formula	symmetry	functional	directional harmonic mean hole mass ⟨1/m_h*⟩⁻¹ [m₀]	shear modulus (VRH average) [GPa]	isotropic Young's modulus in the Voigt–Reuss–Hill (VRH) scheme [GPa]	Poisson's ratio (Voigt–Reuss–Hill average)
SbP3O4F4	P1	rVV10	1.971	7.54	19.67	0.305